Calculations on Bi2Th2AsSe (P4mm) with DFT-PBEsol yield an electrical resistivity at 300 K of 10.8 uOhm cm.

Calculations on CuRh2H2 (I4/mmm) with DFT-r2SCAN yield a calculated band gap of 0.00 eV.

Calculations on BiSr2TlS4 (Cmmm) with r2SCAN+rVV10, averaged at 300 K yield a mean hole effective mass mh* of 0.19 mₑ.

Calculations on B2 TlMg with DFT-r2SCAN yield a calculated density of 7.93 g/cm3, a decomposition energy ΔEd (compound minus competing phases) of 12 meV atom⁻¹, an E_coh per atom of 1.93 eV atom⁻¹ and a density of states at the Fermi energy of 0.34 per eV per atom.

Calculations on BiAsTe2Se (R3m) with r2SCAN+rVV10 yield a ΔHf of -0.16 eV atom⁻¹.

Calculations on LiPd4H4 (I4/m) with DFT-r2SCAN yield a ΔHf of -0.21 eV atom⁻¹.

With r2SCAN+rVV10, we obtain for AlGaCr4Lu2 (R-3m) an effective mass of electrons of 0.46 mₑ.

Calculations on Cs2HgI4 (P21/m) with r2SCAN+rVV10 yield a calculated density of 4.90 g/cm3, a decomposition energy ΔEd (compound minus competing phases) of -5 meV atom⁻¹ and an E_coh per atom of 2.36 eV atom⁻¹.

Calculations on ordered TeI0.5Cl0.5 (R3m) with vdW-DF-cx yield a calculated density of 5.37 g/cm3.

With DFT-PBEsol, we obtain for GaPd2Li5 (P-4m2) a calculated density of 4.71 g/cm3 and a density of states at the Fermi energy of 0.32 per eV per atom.

With DFT-r2SCAN, we obtain for NaAs4O6Br (P6/mmm) an electronic contribution to the dielectric constant of 3.75.

With r2SCAN, for the best-conducting or the mean polarisation, we obtain for Cu3S2 (Pn-3m) an Epl of the lowest plasmon mode (best-conducting or average polarization) of 1.74 eV.

With G₀W₀@r2SCAN, we obtain for Na3As (P63/mmc) a minimum direct gap from r²SCAN-based G₀W₀ of 1.17 eV and a G₀W₀/r²SCAN gap difference Eg(direct) − Eg(fundamental) of 0.00 eV.

With r2SCAN+rVV10, we obtain for Pb2CaAs2 (P-3m1) a calculated density of 6.92 g/cm3, a decomposition energy ΔEd (compound minus competing phases) of 8 meV atom⁻¹, an E_coh per atom of 3.55 eV atom⁻¹ and a density of states at the Fermi energy of 0.02 per eV per atom.

Calculations on PbBr4 (C2/m) with DFT-r2SCAN yield a ΔHf of -0.60 eV atom⁻¹.

Measurements on AgI (phase not stated) find a density of 5.67 g/cm³ (298 K) and a cohesive energy of 2.36 eV per atom (four-coordinate structure). With r2SCAN+rVV10, we obtain for AgI (Fm-3m) a calculated density of 6.98 g/cm3, a decomposition energy ΔEd (compound minus competing phases) of 13 meV atom⁻¹ and an E_coh per atom of 2.57 eV atom⁻¹.